When CoPaUS4 (P-1) is calculated with r2SCAN, the volume is 21.3 Å³ per atom.
When monoclinic ZrBr4 (P2/c, no. 13) is calculated with r²SCAN+rVV10, the electron density of states mass is 7.9 m_e, the effective density of conduction states at 300 K is 5.6e+20 per cm³, the distance to the next conduction band is 0.00 eV, the hole mass is 2.0 m_e, the hole density of states mass is 3.5 m_e and the effective density of valence states at 300 K is 1.7e+20 per cm³.
When Ba3MgIn (Cmcm) is calculated with r2SCAN, the reflectance (450 nm) is 51 %, the reflectance (550 nm) is 61 %, the reflectance (633 nm) is 51 % and the reflectance (650 nm) is 52 %.
When BaLaAgTe2S (Cmcm) is calculated with r²SCAN+rVV10, the shear modulus is 26.3 GPa, the Young's modulus is 66.0 GPa, the Poisson ratio is 0.25, the density is 6.03 g/cm³, the hydrostatic bulk modulus is 44.6 GPa and the universal anisotropy index is 0.18.